bare, unpassivated (001) surface of the monoclinic polymorph of HfO2, surface O atom (bonded to H and 2 Hf; donating an H bond to O; level with the adsorbate-free surface's top heavy atom) beside reacted acetylacetone (enol) (split into C5H7O2 (on Hf) and H (on O)), 0.95 nm⁻² coverage / r2SCAN ΔSCF on r2SCAN+rVV10 geometries (remark: its lab check passed, but had no case like this; the surface is metastable, as it has a lower form; other products may be lower) / core-level O 1s binding energy (from the vacuum level of the adsorbate-free surface, calibrated to one measured line): 537.40 eV / core-level O 1s binding-energy shift (relative to the substrate's own line): 1.35 eV / initial-state part of the O 1s shift (relative to the substrate's own line): 0.47 eV / final-state (screening) part of the O 1s shift (relative to the substrate's own line): 0.88 eV
gaseous RhO(OH)2, name: dihydroxooxorhodium / r2SCAN-D4//ωB97X-D3(BJ) (remark: not checked against measurements) / vertical ionization energy: 9.84 eV / vertical electron affinity: 1.42 eV